When a surface Ta atom (bonded to 10 Ta, and to 2 C of the adsorbate; level with the adsorbate-free surface's top heavy atom; one of 2 alike) beside intact adsorbed hexafluoroacetylacetone (enol) on bare Ta(110) (coverage 0.81 per nm²) is calculated with RPBE ΔSCF on r²SCAN+rVV10 geometries (remark: its lab check passed, but had no case like this), the binding energy of the Ta 4f7/2 photoemission line (zero at the Fermi level, calibrated using one measured line) is 21.94 eV and the Ta 4f7/2 CLS relative to the substrate component is 0.37 eV.